Calculated properties

RPBE//rev-vdW-DF2 gives the surface reaction MoF5(ads) + H(ads) → MoF4(ads) + HF(ads) on Si-terminated hexagonal MoSi2(10-11) (remark: this method puts whole depositions too far uphill; the surface itself rearranges) a surface reaction energy ΔE, each adsorbate in its own cell of 0.64 eV.

ωB97M-V//r²SCAN+rVV10 predicts that the etch step *GaCl2 + *N + HF(g) + H2O(g) → *GaCl2-F + *N-H + H2O(g) (HF splitting its H-F bond over GaCl2 and N, with H2O as the proton's relay) on GaN(0001), with three Cl for every four top Ga atoms (1.05 nm² cell) (remark: not checked against measurements; other bonds change too; the polar slab has an unscreened field; the product isn't quite the equation's) has an energy of the separated products relative to the separated reactants of 0.45 eV, an energy of the adsorbed products relative to the separated reactants, before desorption of -0.53 eV and an energy change on desorption of the gaseous product of 0.98 eV.

rev-vdW-DF2 predicts that CH3CHC(O)CHCHCHCH(ads) → CH3CHC(O)CHCHCHC(ads) + H(ads) on the Ir(111) surface (remark: not checked against measurements) has a surface reaction energy ΔE, each adsorbate in its own cell of 0.02 eV.

HSE06-D3(BJ)//r²SCAN+rVV10 predicts that the reaction SiH3* + H* → SiH2* + H2(g) (elimination from an adsorbed fragment; the group's H leaves with the other site's H) at an atom of a step's edge and the lower terrace's nearest (Si-SiH3 and C-H) on otherwise H-covered 4H-SiC(000-1) with bilayer steps (2.62 nm² cell) (remark: not checked against measurements) has an overall reaction energy, products separated of 0.83 eV, an energy of reaction to the adsorbed products (desorption not included) of 0.76 eV and a ΔE_des of the gaseous product of 0.07 eV.

optB88-vdW//r²SCAN+rVV10 gives the reaction SiMe(NMe2)3 → SiC7H21N3(H)* (in which the surface's O-H bond parts, with what it took from the surface in brackets; SiMe(NMe2)3 = tris(dimethylamino)(methyl)silane) on non-crystalline SiO2 with 4.1 surface OH groups per square nanometer (1.45 nm² supercell) (remark: not checked against measurements; one patch of a glass that a learned potential made; the reference surface relaxed to a lower form; the slab has a lower form) a reaction energy from the separated reactants to the adsorbed products of -1.78 eV.

r²SCAN+rVV10 predicts that the reaction O-[C4H12NSi]* + MoOCl4 → O-MoOCl3* + [C4H12NSi]Cl at a full inhibitor layer of bis(dimethylamino)dimethylsilane (bound by SiMe2(NMe2)2 + H* → SiC4H12N* + C2H7N; 1.8 per nm²), less one molecule per cell, on amorphous Al2O3 with 7.2 OH per nm² (1.11 nm² cell) (remark: not checked against measurements; one patch of a glass that a learned potential made; other bonds change too; the slab has a lower form) has a reaction energy from the separated reactants to the adsorbed products of -1.05 eV and a reaction energy to the fully separated products, referenced to the separated reactants of -0.24 eV.

r²SCAN+rVV10//rev-vdW-DF2 gives the reaction SiCl2I2* → SiCl2I* + I* on Si-terminated MnP-type RhSi(011) (axes b < a < c) (remark: not checked against measurements) a surface reaction energy ΔE, each adsorbate in its own cell of -1.58 eV.

ωB97M-V//r²SCAN+rVV10 gives the reaction O-H* + HfCpCl3 → O-HfCl3* + CpH (HfCpCl3 = trichloro(cyclopentadienyl)hafnium) on non-crystalline HfO2 with 6.7 surface OH groups per square nanometer (1.19 nm² supercell) (remark: not checked against measurements; one patch of a glass that a learned potential made) a reaction energy from the separated reactants to the adsorbed products of -1.81 eV, a reaction energy to the fully separated products, referenced to the separated reactants of -1.45 eV and a gaseous product desorption energy of 0.35 eV.

RPBE//rev-vdW-DF2 predicts that the reaction Me-amd* → CH3CNCH3* + CH3N* on Al-terminated θ-CuAl2(001) (Me-amd: N,N'-dimethylacetamidinate) (remark: not checked against measurements) has a surface reaction energy ΔE, each adsorbate in its own cell of -0.42 eV.

rev-vdW-DF2 predicts that the TaN(10-11) surface reaction Ta(NH)Cl* → TaNCl* + H* (ε phase, N-terminated slab) (remark: this method puts whole depositions too far uphill) has a surface reaction energy ΔE, each adsorbate in its own cell of -0.71 eV.

ωB97M-V//r²SCAN+rVV10 predicts that the reaction SnCl4(g) → SnCl3* + Cl* (dissociative adsorption) at the two atoms of one dimer (bare Ge and bare Ge) on Si(001)-(2×1) with all other surface sites capped by H (2.36 nm² surface cell) (remark: not checked against measurements) has an E(product) − E(separated reactants) of -2.82 eV.

r²SCAN+rVV10//rev-vdW-DF2 predicts that SiFCH3(ads) → CH3(ads) + SiF(ads) on Si-terminated t-WSi2(112) (remark: not checked against measurements; the surface itself rearranges) has a surface reaction energy ΔE, each adsorbate in its own cell of -0.13 eV.